Computed values

According to ωB97X-D3(BJ), gaseous NH2Br⁻ (doublet, in loosely held pieces, anion of: bromoamine) has a shortest N-H distance of 1.027 Å and a N-Br distance of 3.524 Å.
According to r2SCAN-D4//PBE0-D3(BJ), the gas-phase reaction SiH3(OiPr) → SiH3 + OiPr (remark: not checked against measurements) has a bond dissociation enthalpy at 298 K of 430.3 kJ/mol.
According to HSE06 ΔSCF on r2SCAN+rVV10 geometries, a surface Hf atom (bonded to 6 O, and to F of the adsorbate; 0.8 Å below the adsorbate-free surface's top heavy atom) beside intact adsorbed MoF6 on bare, unpassivated (-111) surface of the monoclinic polymorph of HfO2 (surface coverage 0.76 nm⁻²) (remark: its lab check passed, but had no case like this; its calibration, in a metal, may not carry over; at best metastable, as a reacted form is lower; less sure for a transition metal in a compound) has a core-level Hf 4f7/2 binding energy (from the vacuum level of the adsorbate-free surface, calibrated to one measured line) of 21.51 eV.
According to DFT-r2SCAN, a Si vacancy defect in rhodium silicide (Pnma, no. 62) (remark: this method missed its lab check on diffusion in compounds) has an effective formation energy (stoichiometric crystal at 300 °C) of 2.16 eV.
According to optB88-vdW, SF4 adsorbed on the clean C54 TiSi2(001) surface (coverage 0.64 per nm², reacted: split into S (on Si and Ti), 3 × F (on Ti) and F (on Si and Ti), 4 S-F bonds opened) (remark: not checked against measurements; the thin slab distorts; the surface is metastable, as it has a lower form) has a reactive adsorption energy from the gas (negative if exothermic) of -12.19 eV.
According to r2SCAN+rVV10, H2O adsorbed on hydroxylated bixbyite In2O3(111), with 3.4 bridging OH per nm² (coverage 0.56 per nm², intact) has a deformation energy of the surface of 0.18 eV, a deformation energy of the adsorbate of 0.10 eV, an interaction energy of the deformed adsorbate and surface of -1.43 eV, a nonlocal dispersion term of the adsorption energy of -0.13 eV, a zero-point energy change on adsorption of 0.11 eV and a highest harmonic wavenumber of the adsorbate of 3740 cm-1.
At the r2SCAN+rVV10//rev-vdW-DF2 level, the reaction AlH(N(CH3)2)2* → AlH(N(CH3)2)* + N(CH3)2* on Al-terminated RuAl(100) (remark: the same calculation in rev-vdW-DF2 missed its lab check) shows an activation barrier from the adsorbed reactant of 1.55 eV and an energy of the transition state relative to the gas-phase reactant of -2.05 eV.
According to r2SCAN+rVV10 with PBEsol's Born charges and ε∞, perovskite NdInO3 (stress-free, space group Pnma, pseudocubic axes a ≤ b ≤ c, single domain at 0 K and fixed strain) has a static permittivity along a of 23.6, a static permittivity along b of 19.6 and a static permittivity along c of 19.6.
According to r2SCAN+rVV10, the reaction Ta-O + NH3 → Ta-NH2 + H-O of one molecule with one Ta-O bond in Ta2O5 in the amorphous state (attack on Ta bonded to 5 O, cleaving one 1.92 Å bond to O that bridges 2 Ta at 153°, site chosen for low product energy) (remark: barely checked against measurements; a learned potential made the glass; probably about 0.2 eV too low, to judge by coupled cluster on molecules; the search is unsure in glasses with a metal; the attacked bond doesn't fully break) has a transition-state energy (relative to the free gas and the empty glass) of 0.90 eV and an activation barrier (from the molecule's lowest state beside the bond) of 1.71 eV.
At the scalar-relativistic r2SCAN level, a pair of neutral Ru and Tl atoms in vacuum (lowest electronic state located, positive if the negative end points away from Tl) shows a dipole moment (0.4 Å apart) of 0.44 D, a dipole moment (0.45 Å apart) of -1.69 D, a dipole moment (0.5 Å apart) of -5.95 D, a dipole moment (0.6 Å apart) of -1.30 D, a dipole moment (0.7 Å apart) of -1.33 D and a dipole moment (0.8 Å apart) of -1.14 D.
According to DD-PBE0 on HSE06 geometries, Si on Ga's site next to a vacancy of In in InGaZnO4 (P2/m) (Ga and Zn ordered in rows, charge -1, spin 1/2, on the In site with 6 O at a mean 2.19 Å, about C1 symmetry, nucleus: In with 6 O at 2.09 to 2.26 Å, 2.24 Å from the atom with the most spin) (remark: the isotropic part lacks core polarization) has an isotropic ¹¹⁵In hyperfine coupling a of -73.5 MHz and an axial ¹¹⁵In hyperfine coupling b (A∥ = a + 2b) of -2.24 MHz.
At the rev-vdW-DF2 on r2SCAN+rVV10 geometries level, single Ru atom on free-standing monolayer 1H-MoSe2 with one Se of the top layer substituted by O (remark: the same calculation in r2SCAN+rVV10 missed its lab check) shows a binding energy (at its deepest site, against the free atom, positive if bound) of 3.38 eV, an energy relative to the free atom (at the transition state for passing through) of -1.98 eV, an energy relative to an adatom on the pristine sheet (at its deepest site) of -0.58 eV and an energy relative to an adatom on the pristine sheet (at the transition state for passing through) of 0.82 eV.
At the DFT-PBEsol level, polar orthorhombic (space group No. 29) HfO2 with La on 6.25% of cation sites, compensating V_O on 1.56% and uncompensated V_O on 3.12% of O sites (zero external stress, random alloy modelled by one Hf30La2O61 SQS) (remark: not checked against measurements; the gap is narrow, which makes responses unsure) shows a mean static permittivity (at fixed strain) of 25.1, a mean optical permittivity of 6.34, a static permittivity along the long axis a (at fixed strain) of 21.9, a static permittivity along b (at fixed strain) of 27.6 and a static permittivity along the polar axis c (at fixed strain) of 25.9.
At the r2SCAN+rVV10 level, one CO2 molecule in phosphosilicate glass (P/Si molar ratio 0.125, simulated as Si32P4O74) (at rest in the lowest-energy site of one cell, centered 2.86 Å from the nearest atom of the pristine glass, shortest contact C–O 2.83 Å) (remark: the glass is a bond-switching model) shows a harmonic wavenumber of the guest with the glass held still (highest mode) of 2410 cm-1, a harmonic wavenumber of the guest with the glass held still (2nd highest mode) of 1350 cm-1, a harmonic wavenumber of the guest with the glass held still (3rd highest mode) of 640 cm-1, a harmonic wavenumber of the guest with the glass held still (4th highest mode) of 630 cm-1, a harmonic wavenumber of the guest with the glass held still (5th highest mode) of 110 cm-1 and a harmonic wavenumber of the guest with the glass held still (6th highest mode) of 100 cm-1.
According to r2SCAN+rVV10, wurtzite AlN co-doped with Be (4.17% of cation sites) and Si (4.17% of cation sites) (zero external stress, random alloy modelled by one Al44Be2Si2N48 SQS) has a volume per cation site of 20.42 Å³, a c/a ratio of 1.603 and a mean internal parameter u of 0.3814.
At the PBEsol ΔSCF on r2SCAN+rVV10 geometries level, a surface Si atom (bonded to Cl and 2 Si, and to O of the adsorbate; 1.9 Å below the adsorbate-free surface's top heavy atom) beside reacted benzaldehyde (inserted into a surface Si-Si bond) on chlorine-passivated Si(100)-2×1 surface with a single Cl on every dimer atom (surface coverage 0.85 nm⁻²) (remark: its lab check passed, but had no case like this; other products may be lower) shows a core-level Si 2p3/2 binding energy (from the vacuum level of the adsorbate-free surface, calibrated to one measured line) of 106.36 eV and a core-level Si 2p3/2 binding-energy shift (relative to the substrate's own line) of 1.35 eV.
According to DD-r2SCAN, Re on Ge's site in diamond-cubic Ge (Fd-3m) (net spin 1 μB at charge 0 and 0 μB at charge -1) (remark: such values missed their lab check) has a relaxation energy (charge 0, from the geometry of charge -1) of 0.05 eV, a Huang Rhys factor (charge 0, from the geometry of charge -1) of 2.2, an effective phonon energy (charge 0, along the 0/-1 configuration coordinate) of 20 meV, a relaxation energy (charge -1, from the geometry of charge 0) of 0.05 eV, a Huang Rhys factor (charge -1, from the geometry of charge 0) of 2.3 and an effective phonon energy (charge -1, along the 0/-1 configuration coordinate) of 21 meV.
According to DFT-r2SCAN, Pd at the Cu/TaN coincidence phase boundary, (111) plane of Cu against the Ta-terminated (0001) plane of WC-type TaN (solute on an Cu site, 1.1 Å from the interface, 0.66 nm²/solute, 4:3 matched surface cells, rotated 30°, TaN strained by -0.6%/-0.6%) (remark: not checked against measurements; an idealized interface, with no sites tried inside the TaN) has a segregation energy from a substitutional site in bulk Cu (negative if bound) of 0.18 eV.
According to DFT-HSE06, O-site S in monoclinic gallium oxide (threefold-coordinated O site with two octahedral Ga neighbors, neutral charge state) has an on-site force constant of S (softest direction) of 10.4 eV/Å², an on-site force constant of S (intermediate direction) of 13.9 eV/Å² and an on-site force constant of S (stiffest direction) of 23.4 eV/Å².
At the scalar-relativistic r2SCAN level, a pair of neutral Ge and Rb atoms in vacuum (lowest state found, head-on (180° c.m. scattering), c.m. energies) (remark: not checked against measurements) shows a distance of closest approach (at 1 eV) of 2.242 Å, a distance of closest approach (at 3 eV) of 2.019 Å, a distance of closest approach (at 10 eV) of 1.700 Å, a distance of closest approach (at 30 eV) of 1.406 Å, a distance of closest approach (at 100 eV) of 1.093 Å and a distance of closest approach (at 300 eV) of 0.833 Å.
According to unimolecular rate theory on r2SCAN-D4//PBE0-D3(BJ), gaseous MoF6 (10 Pa in 100 Pa N2) (remark: the same calculation in ωB97M-V missed its lab check on main-group rates) has a log10 of an upper bound on the total one-step unimolecular decomposition rate in s⁻¹ (100 °C) of -38.0, a log10 of an upper bound on the total one-step unimolecular decomposition rate in s⁻¹ (200 °C) of -26.0, a log10 of an upper bound on the total one-step unimolecular decomposition rate in s⁻¹ (300 °C) of -18.2, a log10 of an upper bound on the total one-step unimolecular decomposition rate in s⁻¹ (400 °C) of -12.8 and a temperature at which an upper bound on the total one-step unimolecular decomposition rate reaches 0.01 s⁻¹ of 790 °C.
According to PBEsol ΔSCF on r2SCAN+rVV10 geometries, a surface Ru atom (bonded to 9 Ru, and to O of the adsorbate; 0.1 Å above the adsorbate-free surface's top heavy atom) beside intact adsorbed N2O on clean Ru(0001) surface (surface coverage 0.99 nm⁻²) (remark: at best metastable, as a reacted form is lower) has a core-level Ru 3d5/2 binding energy (from the Fermi level, calibrated to one measured line) of 279.87 eV and a core-level Ru 3d5/2 binding-energy shift (relative to the substrate's own line) of -0.13 eV.
According to PBE0-D3(BJ)//ωB97X-D3(BJ), the gas-phase ligand substitution of the iridium acetylacetonate complex Ir(acac)(CO)2 with SiH2Cl2 yielding IrCl(CO)2 and SiH2ClOC(CH3)(CHC(CH3)(O)) (acac: acetylacetonate) (remark: not checked against measurements) has a transition-state enthalpy at 298 K (relative to the separated reactants, singlet path, step 2 of 2) of 84.4 kJ/mol.
According to ωB97M(2) with measured sublimation enthalpies and rev-vdW-DF2's formation energy of the solid, Al3Ta(s) formation via Ta(CH3)3Cl2(g) + 3 Al(CH3)3(g) → Al3Ta(s) + 5 C2H6(g) + 2 CH3Cl(g) (remark: the same calculation in ωB97M-V missed its lab check) has a reaction enthalpy at 298 K of -1.99 eV.
At the r2SCAN+rVV10 level, CH4 precursor or reactant on an unpassivated cubic TaN (100) surface, distorted (molecular adsorbate, areal density 0.65 nm⁻²) (remark: the thin slab distorts; the surface is metastable, as it has a lower form) shows a deformation energy of the surface of 0.01 eV, a deformation energy of the adsorbate of 0.01 eV, an interaction energy of the deformed adsorbate and surface of -0.27 eV, a nonlocal dispersion term of the adsorption energy of -0.16 eV, a zero-point energy change on adsorption of 0.03 eV and a highest harmonic wavenumber of the adsorbate of 3151 cm-1.
At the B2GP-PLYP-D3(BJ)//ωB97X-D3(BJ) level, the gas-phase dissociative ionization e⁻ + TaCl5(thf) → TaCl5⁺ + THF + 2 e⁻ (thf: tetrahydrofuran) (remark: not checked against measurements) shows a thermochemical threshold energy at 0 K of 11.48 eV.
According to RPBE//rev-vdW-DF2, the reaction cyclo[CH2CH2CH2CHCH]* → cyclo[CH2CH2CHCHCH]* + H* on W(110) (remark: not checked against measurements) has a reaction energy (each species adsorbed separately) of -0.11 eV.
At the optB88-vdW//rev-vdW-DF2 level, a (111) slab of platinum silicide (Pnma, no. 62) (outer planes as cut: Pt/Pt/Si/Pt at depths of 0.0/0.3/1.1/1.4 Å, axes: 5.7 × 3.6 × 6.0 Å) (remark: not checked against measurements) shows a work function of 5.14 eV. In experiments on PtSi (Pnma), the work function is 5.4 eV (300 K).
At the DFT (LDA) level, Y-doped, O-deficient tetragonal HfO2 (P42/nmc) with Y on 6.25% of cation sites and compensating vacancies on 1.56% of O sites (polar-phase (111) in-plane lattice, ε_∥ = +2%, this phase in its lowest-energy epitaxial orientation, single quasirandom Hf30Y2O63 supercell) (remark: not checked against measurements; the tetragonal cell is distorted, and is tetragonal only on average) shows a mean optical permittivity of 5.07.
At the scalar-relativistic r2SCAN level, an isolated pair of neutral V and Ta atoms (lowest electronic state found, spin-unrestricted) shows an expectation value of S² (0.7 Å apart) of 0.00, an expectation value of S² (0.8 Å apart) of 0.00, an expectation value of S² (0.9 Å apart) of 0.00, an expectation value of S² (1 Å apart) of 0.00, an expectation value of S² (1.1 Å apart) of 0.00 and an expectation value of S² (1.2 Å apart) of 0.00.
According to B2GP-PLYP-D3(BJ)//ωB97X-D3(BJ), the gas-phase ion-pair formation e⁻ + AlMe2Cl → AlMe2⁺ + Cl⁻ + e⁻ (remark: not checked against measurements) has a thermochemical threshold energy at 0 K of 7.82 eV.
At the RPBE on rescaled r2SCAN geometries level, a free-standing 0.74 nm thick (111) film of nickel monoaluminide (Pm-3m, no. 221) (9-layer slab, Al-terminated on both sides) (remark: not checked against measurements) shows an excess energy over the bulk crystal (0 K, surplus atoms referred to Al metal) of 0.284 eV/atom and an excess energy per nominal surface area (0 K, surplus atoms referred to Al metal) of 1.39 J/m².